r2SCAN+rVV10//rev-vdW-DF2 gives adsorbed SiH₃ on the Si-terminated tetragonal-phase MoSi₂(112) slab with a preadsorbed (CH₃)₃CN coverage of 2.4 nm⁻² (1.65 nm² surface supercell) (remark: the same calculation in rev-vdW-DF2 missed its lab check on clean surfaces) a formation energy with SiH₄(g) and H₂(g) as reference states of -0.54 eV.
optB88-vdW//rev-vdW-DF2 predicts that atomic Si adsorbed on Ni/Si-terminated NiSi(111) precovered with 2.6 Si per nm² (1.16 nm² surface supercell) (remark: the same calculation in rev-vdW-DF2 missed its lab check on clean surfaces) has a formation energy with SiH₄(g) and H₂(g) as reference states of 0.21 eV and a shift in adsorption energy vs. the clean surface (positive if weaker) of 0.73 eV.
r2SCAN+rVV10//rev-vdW-DF2 gives PF₃-precovered Mo(110) (3.6 PF₃ per nm²) with adsorbed CH₃O (1.12 nm² surface supercell) (remark: the same calculation in rev-vdW-DF2 missed its lab check on clean surfaces) a ΔEf (vs. CH₄(g), H₂O(g), H₂(g)) of -0.68 eV and a shift in adsorption energy vs. the clean surface (positive if weaker) of -0.12 eV.